Computed values

formula & symmetry & system & functional & remark & defect level E(+1/0) − E$_{v}$, (001) biaxial strain of +2% [eV] \\
\hline
4H-SiC & P6$_{3}$mc & Be–P defect pair ($\mathrm{Be_{Si}}$–$\mathrm{P_{C}}$), ground-state configuration in each charge state & HSE06 hybrid DFT & the spin is unsure; it may have changed its form; a charge isn't stable at this strain; not checked against measurements & -0.032 \\